Compound	Case	Method	Remark	Result
a-HfO2 with an OH site density of 6.7 sites/nm²	H2O adsorbed on a full inhibitor layer of 1-hexyne (bound by BuCCH + OH* → C6H9* + H2O; 5.0 per nm²), simulation cell cross-section 1.19 nm²	transition-state theory on r²SCAN+rVV10	this method missed its lab check on layers' densities and losses; one patch of a glass that a learned potential made; the reference surface relaxed to a lower form	Arrhenius activation energy of molecular desorption (250 °C) 0.81 eV; log10 of the prefactor of molecular desorption in s⁻¹ (250 °C) 16.7; log10 of the rate constant of molecular desorption in s⁻¹ (150 °C) 7.0; log10 of the rate constant of molecular desorption in s⁻¹ (250 °C) 8.9; log10 of the rate constant of molecular desorption in s⁻¹ (350 °C) 10.1; log10 of the rate constant of molecular desorption in s⁻¹ (450 °C) 11.0
a-SiO2 with an OH site density of 4.1 sites/nm²	reaction [C7H5O2]* + Ru(tmm)(CO)3 → [C7H5O2]Ru(tmm)(CO)2* + CO (Ru(tmm)(CO)3 = tricarbonyl(trimethylenemethane)ruthenium) at a full inhibitor layer of benzoic acid (bound by PhCOOH + OH* → C7H5O2* + H2O; 3.4 per nm²), less one molecule per cell,, supercell area 1.45 nm², p_gas = 10 Pa	transition-state theory on HSE06-D3(BJ)//r²SCAN+rVV10	not checked against measurements; an unconfirmed saddle; one patch of a glass that a learned potential made; the slab has a lower form; with estimated vibrations	log10 of the net rate per site in s⁻¹, ignoring competing reactions (150 °C) -12.0; log10 of the net rate per site in s⁻¹, ignoring competing reactions (250 °C) -9.6; log10 of the net rate per site in s⁻¹, ignoring competing reactions (350 °C) -8.0
bare TiN(100) surface	reaction C2F3O2* → C2F3O* + O* at a full inhibitor layer of CF3COOH (bound by CF3COOH → C2O2F3* + ½ H2; 5.6 per nm²), simulation cell cross-section 1.78 nm²	r²SCAN+rVV10	this method missed its lab check on layers' densities and losses; the products may lie far above their lowest places	reaction energy (to the adsorbed products) 2.43 eV
bare Cu(111)	reaction Si2Cl6 → Si2Cl5* + Cl* at a full inhibitor layer of aniline (bound by aniline → C6H6N* + ½ H2; 5.4 per nm²), less one molecule per cell,, 1.48 nm² cell, gas at 10 Pa	transition-state theory on optB88-vdW//r²SCAN+rVV10	not checked against measurements; an unconfirmed saddle; the inhibitors move aside, over an unknown barrier; the product can fall back, so it assumes a further step that takes 1 s; with estimated vibrations	log10 of the net rate per site in s⁻¹, ignoring competing reactions (250 °C) -23.3; log10 of the net rate per site in s⁻¹, ignoring competing reactions (400 °C) -20.9; log10 of the net rate per site in s⁻¹, ignoring competing reactions (550 °C) -19.3
bare W(110)	reaction Hf(NO3)4 → HfN4O12* (with its ring open) at a full inhibitor layer of acetic acid (bound by AcOH → C2H3O2* + ½ H2; 7.4 per nm²), 1.48 nm² cell	optB88-vdW//r²SCAN+rVV10	not checked against measurements; its electronic state is in doubt; other bonds change too; the inhibitors move aside, over an unknown barrier; the top may be a constrained point on the way into the layer	transition-state energy (relative to the separated reactants) 0.67 eV
bare Ru(0001)	reaction Ru(tmm)(CO)3 → Ru(tmm)(CO)3* (between the inhibitors; Ru(tmm)(CO)3 = tricarbonyl(trimethylenemethane)ruthenium) at a full inhibitor layer of (tert-butyl)(dimethylamino)dimethylsilane (bound by SiMe2(tBu)(NMe2) → SiC8H20N* + ½ H2; 1.9 per nm²), 1.57 nm² cell, gas at 10 Pa	transition-state theory on r²SCAN+rVV10	not checked against measurements; from a constrained structure, not a true saddle; the inhibitors move aside, over an unknown barrier; the top may be a constrained point on the way into the layer; with estimated vibrations	log10 of the net rate per site in s⁻¹, ignoring competing reactions (150 °C) -12.6; log10 of the net rate per site in s⁻¹, ignoring competing reactions (250 °C) -10.5; log10 of the net rate per site in s⁻¹, ignoring competing reactions (350 °C) -9.1
hydrogen-terminated 4H-SiC(0001) surface with one H bonded to each topmost Si	tricarbonyl(2,3-dimethylbutadiene)ruthenium adsorbed, simulation cell cross-section 0.98 nm²	r²SCAN+rVV10	on the hexagonally stacked one of this polytype's two terraces	shortest distance from the molecule's H to the surface's H 2.26 Å; net Bader charge of the adsorbed molecule -0.03 e
OH-terminated wurtzite ZnO(0001) with a bridging hydroxyl density of 5.6 nm⁻²	reaction [C6H6N]* + Hf(NMe2)4 → NMe2* + [C6H6N]Hf(NMe2)3 (Hf(NMe2)4 = tetrakis(dimethylamido)hafnium) at a full inhibitor layer of aniline (bound by aniline + OH* → C6H6N* + H2O; 4.9 per nm²), less one molecule per cell,, simulation cell cross-section 1.44 nm²	rev-vdW-DF2//r²SCAN+rVV10	not checked against measurements; a surface atom is drawn up, over an unknown barrier; other bonds change too; the polar slab has an unscreened field	reaction energy (from the separated reactants to the separated products) 2.77 eV
pristine Mo(110)	reaction AlCl3 → AlCl* + Cl* + Cl* at a full inhibitor layer of butanethiol (bound by BuSH → C4H9S* + ½ H2; 5.9 per nm²), supercell area 1.54 nm², p_gas = 10 Pa	transition-state theory on optB88-vdW//r²SCAN+rVV10	not checked against measurements; from a constrained structure, not a true saddle; the inhibitors move aside, over an unknown barrier; the product can fall back, so it assumes a further step that takes 1 s; the top may be a constrained point on the way into the layer; with estimated vibrations	log10 of the net rate per site in s⁻¹, ignoring competing reactions (150 °C) -22.9; log10 of the net rate per site in s⁻¹, ignoring competing reactions (250 °C) -18.8; log10 of the net rate per site in s⁻¹, ignoring competing reactions (350 °C) -17.6
Si(100)-(2×1), with one H on each dimer atom, carrying the product of Ru(PhEt)(Et-chd) → Ru(PhEt)* + Et-chd	reaction RuH(PhEt)* + H2 → RuH(H2)* + PhEt, simulation cell cross-section 1.18 nm²	r²SCAN+rVV10	the precursor's own reaction is doubtful	Ru-H distance at the transition state (a bond that the reaction forms) 2.17 Å; Ru-C distance at the transition state (a bond that the reaction breaks, shortest of 6) 2.33 Å; Ru-C distance at the transition state (a bond that the reaction breaks, longest of 6) 3.39 Å; lower bound on the transition state's imaginary frequency 282 cm-1; zero-point correction to the transition-state energy (relative to the separated reactants) 0.05 eV
disordered RuO2 layer on Ru(0001), with 3.8 OH per nm² (a model of ruthenium's native oxide)	tetrakis(dimethylamido)hafnium adsorbed on a full inhibitor layer of acetylacetone (enol) (bound by Hacac + OH* → C5H7O2* + H2O; 2.5 per nm²), less one molecule per cell,, 1.57 nm² cell	optB88-vdW//r²SCAN+rVV10	not checked against measurements; its electronic state is in doubt; one patch of a glass that a learned potential made	molecular adsorption energy (negative if bound) -1.77 eV
pristine Pt(111)	reaction [C2H3O2]* + HfCl4 → Cl* + [C2H3O2]HfCl3* at a full inhibitor layer of acetic acid (bound by AcOH → C2H3O2* + ½ H2; 7.2 per nm²), supercell area 1.67 nm², p_gas = 10 Pa	transition-state theory on r²SCAN+rVV10	not checked against measurements; an inhibitor lifts off the surface, over an unknown barrier; an unconfirmed saddle; includes a rearrangement of the surface; with estimated vibrations	log10 of the reverse rate constant in s⁻¹ (250 °C) 2.2
pristine Rh(111)	reaction RuO4 → RuO3* + O*, simulation cell cross-section 0.99 nm²	optB88-vdW//r²SCAN+rVV10	not checked against measurements; its electronic state is in doubt; r2SCAN+rVV10's magnetism here may be an artefact	reaction energy (from the separated reactants to the adsorbed products, with the surface annealed) -3.60 eV
Cu2O(100) with 5.6 bridging OH per nm² (a model of copper's native oxide)	reaction O-H* + MoO2(acac)2 → O-MoO2(acac)* + Hacac (MoO2(acac)2 = bis(acetylacetonato)dioxomolybdenum), 1.43 nm² cell, gas at 10 Pa	transition-state theory on rev-vdW-DF2//r²SCAN+rVV10	this method missed its lab check on sticking probabilities; a lower path may exist; crowded by its periodic images; the saddle covers only part of the step	Arrhenius activation energy of the reaction from the adsorbed state (250 °C) 0.59 eV; log10 of the rate constant of the reaction from the adsorbed state in s⁻¹ (250 °C) 7.3; log10 of the reaction probability per collision (250 °C) -3.2
a-Al2O3 with an OH site density of 7.2 sites/nm²	reaction Ru(dmpd)2 → Ru(dmpd)* + dmpd* (Ru(dmpd)2 = bis(2,4-dimethylpentadienyl)ruthenium), simulation cell cross-section 2.22 nm²	optB88-vdW//r²SCAN+rVV10	r2SCAN+rVV10 missed its lab check on barriers; a higher saddle may lie on the way; an approximate top, which may be no true saddle; one patch of a glass that a learned potential made; other bonds change too; the slab has a lower form	activation barrier (from the adsorbed state) 2.91 eV; transition-state energy (relative to the separated reactants) 1.59 eV
wurtzite CoO(0001) with 5.7 bridging OH per nm² (a model of cobalt's native oxide)	reaction O-H* + MoO2Cl2 → O-MoO2Cl* + HCl at a full inhibitor layer of aniline (bound by aniline + OH* → C6H6N* + H2O; 3.6 per nm²), less one molecule per cell,, 1.40 nm² cell	HSE06-D3(BJ)//r²SCAN+rVV10	not checked against measurements; the reference layer relaxed to a lower form	transition-state energy (relative to the separated reactants) -0.90 eV; activation barrier (from the adsorbed state) 1.27 eV; shift of the transition-state energy by the inhibitor (inhibited less uninhibited surface, each at its best site) 0.62 eV; reaction energy (from the separated reactants to the adsorbed products) -1.24 eV; reaction energy (from the separated reactants to the separated products) -0.80 eV
amorphous Si3N4 with 4.3 NH2 and 4.3 NH per nm², carrying the product of N-H* + MoO2(acac)2 → N-MoO2(acac)* + Hacac	reaction MoO2(acac)* + H2 → MoHO2* + Hacac, supercell area 2.33 nm², p_gas = 10 Pa	transition-state theory on optB88-vdW//r²SCAN+rVV10	not checked against measurements; its edge-sharing tetrahedra may be unusually reactive; one patch of a glass that a learned potential made; the precursor's own reaction is doubtful; the reference surface relaxed to a lower form; the slab has a lower form	log10 of the net rate per site in s⁻¹, ignoring competing reactions (150 °C) -13.5; log10 of the net rate per site in s⁻¹, ignoring competing reactions (250 °C) -10.4; log10 of the net rate per site in s⁻¹, ignoring competing reactions (350 °C) -8.3; log10 of the net rate per site in s⁻¹, ignoring competing reactions (450 °C) -6.7